Calculated properties

- tetragonal Th$_{2}$Pd$_{2}$In in P4/mbm: r2SCAN (ρλ)_max (worst transport axis) 20.5 ×10⁻¹⁶ Ω m²